Computed values

crystal	space group	method	result
PtPd6Ge	Cmmm	DFT (r2SCAN)	number of electrons in occupied 4p states per Ge atom 2.5; normalized first moment of the occupied Ge 4p projected density of states about E_F -4.44 eV
VMn5Si2	R-3m	DFT (r2SCAN)	number of electrons in occupied 3d states per V atom 3.9; normalized first moment of the occupied V 3d projected density of states about E_F -2.68 eV; number of electrons in occupied 3d states per Mn atom 6.0; normalized first moment of the occupied Mn 3d projected density of states about E_F -2.32 eV; number of electrons in occupied 3p states per Si atom 3.1; normalized first moment of the occupied Si 3p projected density of states about E_F -4.62 eV
Ga8Rh3Dy3	Immm	DFT (r2SCAN)	number of electrons in occupied 4p states per Ga atom 2.2; normalized first moment of the occupied Ga 4p projected density of states about E_F -3.32 eV
La2RuIrGe4	Amm2	DFT (r2SCAN)	number of electrons in occupied 5d states per La atom 2.1; normalized first moment of the occupied La 5d projected density of states about E_F -2.54 eV; number of electrons in occupied 4f states per La atom 0.2; normalized first moment of the occupied La 4f projected density of states about E_F -1.67 eV; number of electrons in occupied 4d states per Ru atom 7.5; normalized first moment of the occupied Ru 4d projected density of states about E_F -2.11 eV
CaAl2SiO8H4	I41/a	DFT (r2SCAN)	number of electrons in occupied 2p states per O atom 5.2; occupied O 2p band centre relative to the VBM -2.65 eV
Am2CrSbO7	Imma	r2SCAN+U	number of electrons in occupied 5s states per Sb atom 0.7; occupied Sb 5s band centre relative to the VBM -10.23 eV; number of electrons in occupied 5p states per Sb atom 1.1; occupied Sb 5p band centre relative to the VBM -7.10 eV; number of electrons in occupied 2p states per O atom 4.9; occupied O 2p band centre relative to the VBM -4.71 eV
Sr3Ca3Ru4O14	P1	DFT (r2SCAN)	number of electrons in occupied 4d states per Ru atom 5.9; normalized first moment of the occupied Ru 4d projected density of states about E_F -4.17 eV; number of electrons in occupied 2p states per O atom 5.1; normalized first moment of the occupied O 2p projected density of states about E_F -4.30 eV
Ni2Sc5Ge	I4/mcm	DFT (r2SCAN)	number of electrons in occupied 4p states per Ge atom 3.5; normalized first moment of the occupied Ge 4p projected density of states about E_F -2.48 eV